Computed values

Calculations on HfTi2FeOs2Al6 (Imm2) with vdW-DF-cx (remark: doubtful: it includes the strain energy of another functional's geometry) yield a mixing energy relative to HfTi2Os3Al6 and HfTi2Fe3Al6 in the Imm2 structure of -7.151 meV/atom.